Simulation summary

Crystal, Method, Remark, Thermochemical threshold at 0 K [eV]
polar dissociation of an isolated MoCl5(AsH3) molecule to MoCl4(AsH3)⁺ and Cl⁻ by electron impact, ωB97M-V//ωB97X-D3(BJ), not checked against measurements, 6.64
polar dissociation of an isolated Lu(OH)3 molecule to Lu(OH)2⁺ and OH⁻ by electron impact, ωB97M-V//ωB97X-D3(BJ), not checked against measurements, 9.51